Computed values

Formula  Space group  System  Theory  First peak position above the first inflection point [eV]
HfSBr  Pmmn, No. 59  -  DFT (r2SCAN)  3.4
LiMnP$_{2}$O$_{7}$  P2$_{1}$, No. 4  element: P, hole: whole  DFT (r2SCAN)  0.9